First-principles data

According to PBEsol, the polar Pca2₁ phase of HfO2 with 6.25 cat.% Ba and 12.5 cat.% Ta (σ = 0, Hf26Ta4Ba2O64 SQS (one configuration), monodomain, direction 1 = longest axis, direction 3 = +P defined from the fluorite structure) (remark: not checked against measurements) has a stiffness coefficient C44 of 85 GPa, a stiffness coefficient C55 of 78 GPa and a stiffness coefficient C66 of 107 GPa.

According to LDA, the polar Pca2₁ phase of HfO2 with 6.25 cat.% Lu and compensating vacancies on 1.56% of O sites (Hf30Lu2O63 SQS (one configuration), (111) film, in-plane strain -2% biaxial, single domain, long axis labelled 1, polarization axis labelled 3 with its sense taken from the fluorite parent) (remark: not checked against measurements) has a stiffness coefficient C44 of 92 GPa, a stiffness coefficient C55 of 98 GPa and a stiffness coefficient C66 of 137 GPa.

At the LDA level, polar orthorhombic (Pca21) HfO2 with Mg on 6.25% of the cation sites and Mo on 6.25% of the cation sites (stress-free, one quasi-random Hf28Mg2Mo2O64 cell, single domain, axis 1 the long one and 3 along the polarization as counted from fluorite) (remark: not checked against measurements) shows a stiffness coefficient C44 of 88 GPa, a stiffness coefficient C55 of 90 GPa and a stiffness coefficient C66 of 127 GPa.

According to r²SCAN, the polar Pca2₁ phase of Hf0.5Zr0.5O2 with 12.5 cat.% Sc and 6.25 cat.% W (σ = 0, Hf13Zr13Sc4W2O64 SQS (one configuration), monodomain, direction 1 = longest axis, direction 3 = +P defined from the fluorite structure) (remark: not checked against measurements) has a stiffness coefficient C44 of 85 GPa, a stiffness coefficient C55 of 72 GPa and a stiffness coefficient C66 of 112 GPa.